Calculated properties

r2SCAN meta-GGA gives Pd7Al2Si2 (Imm2) a mean imaginary part of the interband dielectric function from 800 to 2500 nm of 39.
r2SCAN+rVV10 predicts that Ta10TeSe3 (P4mm) has a mean imaginary part of the interband dielectric function from 800 to 2500 nm of 27.
r2SCAN meta-GGA predicts that Al2BaGe2La (P-3m1) has a mean imaginary part of the interband dielectric function from 800 to 2500 nm of 20.
r2SCAN meta-GGA gives Sc8Si3Te4Se (R-3m) a mean imaginary part of the interband dielectric function from 800 to 2500 nm of 8.1.
r2SCAN meta-GGA predicts that Pd4AuS (C2/c) has a mean imaginary part of the interband dielectric function from 800 to 2500 nm of 36.
r2SCAN meta-GGA predicts that AgCa2Ge (Fm-3m) has a mean imaginary part of the interband dielectric function from 800 to 2500 nm of 17.
r2SCAN meta-GGA predicts that Ag3Cu5 (P4/mmm) has a mean imaginary part of the interband dielectric function from 800 to 2500 nm of 6.6.
r2SCAN meta-GGA predicts that BaY2Pt9 (R-3m) has a mean imaginary part of the interband dielectric function from 800 to 2500 nm of 42.
r2SCAN+rVV10 gives As5La6Te (C2/m) a mean imaginary part of the interband dielectric function from 800 to 2500 nm of 0.54.
r2SCAN meta-GGA predicts that NbTa2 (P-3m1) has a mean imaginary part of the interband dielectric function from 800 to 2500 nm of 32.
r2SCAN meta-GGA gives Ga2Pd8Sc (C2/m) a mean imaginary part of the interband dielectric function from 800 to 2500 nm of 41.
r2SCAN meta-GGA gives Au2Ga2ScY (P-3m1) a mean imaginary part of the interband dielectric function from 800 to 2500 nm of 27.